Simulation summary

cubic Al (Fm-3m, #225), unsupported 0.69-nm-thick nanosheet with (111) faces, made, 3 atomic planes, ordered array of 7.3 F adatoms per nm² on the upper surface, at 300 K, current flow in the [10-1] direction / r2SCAN (remark: not checked against measurements; partly reconstructed from the ideal cut) / ballistic conductance per width G/W at -0.2 eV relative to the Fermi level: 12.8 G₀/nm / ballistic conductance per width G/W at -0.1 eV relative to the Fermi level: 12.9 G₀/nm / ballistic conductance per width G/W at +0.1 eV relative to the Fermi level: 13.6 G₀/nm / ballistic conductance per width G/W at +0.2 eV relative to the Fermi level: 13.6 G₀/nm
cubic Ag (Fm-3m, #225), unsupported 1.74-nm-thick nanosheet with (110) faces, made, 12 ML, T = 300 K, I ∥ [001] / PBEsol + non-self-consistent spin-orbit coupling on rescaled r2SCAN geometries (remark: not checked against measurements) / ballistic conductance per width G/W at -0.2 eV relative to the Fermi level: 16.9 G₀/nm / ballistic conductance per width G/W at -0.1 eV relative to the Fermi level: 17.0 G₀/nm / ballistic conductance per width G/W at +0.1 eV relative to the Fermi level: 17.3 G₀/nm / ballistic conductance per width G/W at +0.2 eV relative to the Fermi level: 17.2 G₀/nm
cubic Mo3 Si1 (Pm-3n, #223), unsupported 0.43-nm-thick nanosheet with (100) faces, made, 3 atomic layers thick, two Mo/Si-terminated surfaces, T = 300 K, current parallel to the more resistive in-plane <100> axis / PBEsol on rescaled r2SCAN geometries (remark: not checked against measurements) / ballistic conductance per unit width: 5.67 G₀/nm / area-normalized ballistic conductance: 1.03 ×10¹⁵ S/m² / area-normalized ballistic conductance relative to bulk: 1.27 / conductivity ratio σ/σ_bulk assuming equal, constant relaxation times: 0.891 / majority-spin fraction of the ballistic conductance: 48 %
hexagonal Si2 V1 (P6222, #180), unsupported 0.35-nm-thick nanosheet with (10-10) faces, made, 5 atomic layers, symmetric Si termination, as-cut d12 = 0.64 Å to the subsurface Si layer, T = 300 K, I ∥ [1-210] / r2SCAN (remark: not checked against measurements; magnetic here, unlike the bulk, perhaps spuriously; functionals differ widely on its moments) / ballistic conductance per width G/W at -0.2 eV relative to the Fermi level: 3.10 G₀/nm / ballistic conductance per width G/W at -0.1 eV relative to the Fermi level: 2.85 G₀/nm / ballistic conductance per width G/W at +0.1 eV relative to the Fermi level: 2.66 G₀/nm / ballistic conductance per width G/W at +0.2 eV relative to the Fermi level: 2.77 G₀/nm
tetragonal Si2 W1 (I4/mmm, #139), unsupported 0.68-nm-thick nanosheet with (110) faces, made, 3 atomic planes, ordered array of 5.6 N adatoms per nm² on the upper surface, at 300 K, current flow in the [1-1-1] direction / RPBE on rescaled r2SCAN geometries (remark: not checked against measurements) / ballistic conductance per unit width: 6.29 G₀/nm / area-normalized ballistic conductance: 0.707 ×10¹⁵ S/m² / area-normalized ballistic conductance relative to bulk: 4.44 / conductivity ratio σ/σ_bulk assuming equal, constant relaxation times: 2.06 / fraction of the adsorbate-free film's ballistic conductance along the same lattice direction: 0.860
hexagonal Ru (P63/mmc, #194), unsupported 0.94-nm-thick nanosheet with (10-10) faces, made, 8 atomic planes, top and bottom Ru-terminated and truncated 0.78 Å above the next plane, [0001] transport at 300 K / RPBE on rescaled r2SCAN geometries (remark: not checked against measurements; functionals differ widely on its moments) / ballistic conductance per width G/W at -0.2 eV relative to the Fermi level: 12.4 G₀/nm / ballistic conductance per width G/W at -0.1 eV relative to the Fermi level: 13.6 G₀/nm / ballistic conductance per width G/W at +0.1 eV relative to the Fermi level: 16.9 G₀/nm / ballistic conductance per width G/W at +0.2 eV relative to the Fermi level: 17.4 G₀/nm
orthorhombic Si2 Ti1 (Fddd, #70), unsupported 0.64-nm-thick nanosheet with (001) faces, made, a < b < c setting, 3 atomic layers thick, ordered Cl adlayer on the top surface at 5.1 atoms/nm², T = 300 K, transport along [1-10] / PBEsol on rescaled r2SCAN geometries (remark: not checked against measurements) / ballistic conductance per width G/W at -0.2 eV relative to the Fermi level: 3.22 G₀/nm / ballistic conductance per width G/W at -0.1 eV relative to the Fermi level: 4.15 G₀/nm / ballistic conductance per width G/W at +0.1 eV relative to the Fermi level: 5.15 G₀/nm / ballistic conductance per width G/W at +0.2 eV relative to the Fermi level: 4.99 G₀/nm
hexagonal Mo1 P1 (P-6m2, #187), unsupported 0.8-nm-thick nanosheet with (0001) faces, made, thickness 5 atomic layers, two Mo-terminated surfaces, plus an ordered top-side H adlayer, areal density 5.5 at./nm², T = 300 K, I ∥ [11-20] / PBEsol + non-self-consistent spin-orbit coupling on rescaled r2SCAN geometries (remark: not checked against measurements; functionals differ widely on its moments) / ballistic conductance per width G/W at -0.2 eV relative to the Fermi level: 7.43 G₀/nm / ballistic conductance per width G/W at -0.1 eV relative to the Fermi level: 8.17 G₀/nm / ballistic conductance per width G/W at +0.1 eV relative to the Fermi level: 5.80 G₀/nm / ballistic conductance per width G/W at +0.2 eV relative to the Fermi level: 4.98 G₀/nm